Simulation summary

Compound; Symmetry; Case; Method; Remark; Work function Φ [eV]
(110) monoclinic Zr₄ZnIn surface; C2/m, #12; 14.5 Å film; vdW-DF-C09; -; 3.4
(010) monoclinic La₆Ru₂Zn surface; C2/m, #12; 10.5 Å film; DFT (r2SCAN); -; 2.9
(001) tetragonal OsAl₂ surface; I4/mmm, #139; 8.3 Å film; DFT (r2SCAN); -; 3.0
(100) orthorhombic LaBiTe surface; Pnma, #62; 4.0 Å film; DFT (r2SCAN); -; 4.1
(001) monoclinic Sc₄FeTe surface; C2/c, #15; 7.6 Å film; optPBE-vdW; -; 3.3
Ca3Co4Ga2; C2/m; (110) surface, 7.6 Å film; DFT (r2SCAN); -; 3.2
ordered W₀.₅Mo₀.₅; -; (111) film, about 7 Å thick, with Ru for the outermost W; HISS; -; 4.6
monoclinic NbCr₂Se₆; C2/m, #12; sheet, 1 layer; hybrid DFT (HSE06); doubtful; 6.1
Ba; -; (0001) film, about 14 Å thick, with Sr for the outermost Ba; PBEsol+SOC; -; 2.4
(110) tetragonal Ag₂Al surface; P4/nmm, #129; 8.1 Å film; r2SCAN+rVV10; -; 4.4
(010) orthorhombic Sc₂GaTe surface; Cmcm, #63; 11.0 Å film; DFT (r2SCAN); -; 3.8
(100) orthorhombic Rh₃In surface; Pmmn, #59; 6.8 Å film; HSE12; -; 4.4
Y8Al; I4/mmm; (110) surface, 7.4 Å film; DFT (r2SCAN); -; 3.0
SrRuPb2O6; P21/c; (001) surface, 8.3 Å film; DFT (PBEsol); -; 3.9
(112̄0) trigonal FeCoNi₂ surface; P3̄m1, #164; 7.4 Å film; EV93; -; 3.7
CaIrP; -; (100) film, about 8 Å thick (on the ordered crystal's own axes); MS0; -; 3.3
PdAu2In; I-4m2; (100) surface, 6.2 Å film; hybrid DFT (HSE06); doubtful; 4.5
(100) tetragonal Fe₄Pd₅ surface; I4/mmm, #139; 8.0 Å film; DFT (r2SCAN); -; 4.5
(101) tetragonal Fe₃B₂ surface; P4/mbm, #127; 7.5 Å film; DFT (r2SCAN); doubtful; 4.3
(001) orthorhombic NiCuAl surface; Cmcm, #63; 9.5 Å film; EV93; -; 4.2
Sr3InO; P63/mmc; (11-20) surface, 10.9 Å film; WC; -; 1.7
(100) tetragonal Ta₄Rh₅ surface; I4/mmm, #139; 12.6 Å film; DFT (PBEsol); -; 4.4
(110) half-Heusler ZrPdGe surface; -; 8.6 Å film; DFT-LDA; -; 4.1
Zr₃Ir₂PdAl₃; -; (10-10) film, about 12 Å thick (on the ordered crystal's own axes); DFT-LDA; -; 3.7
(110) orthorhombic SrPtO₃ surface; Cmcm, #63; 6.1 Å film; DFT (PBEsol); -; 4.3
(101) tetragonal CuGa₂Te₄ surface; I4̄2m, #121; 10.3 Å film; HISS; -; 5.7
(110) monoclinic Zr₂VN₂ surface; C2/m, #12; 8.2 Å film; hybrid DFT (HSE06); -; 2.8
Ag8Ga; I4/mmm; (100) surface, 8.5 Å film; DFT (PBEsol); -; 4.4
CaSc₄Pd₅; -; (110) film, about 9 Å thick (on the ordered crystal's own axes), with Ba for the outermost Ca; DFT (r2SCAN); -; 3.0
(001) orthorhombic Sc₃As₂S surface; Immm, #71; 11.3 Å film; hybrid DFT (HSE06); -; 4.0
(100) tetragonal MgLaY surface; I4mm, #107; 9.4 Å film; HSEsol; -; 3.0
(112̄0) hexagonal Hf₄C₂AsTe surface; P6̄m2, #187; 6.9 Å film; DFT (PBEsol); -; 4.0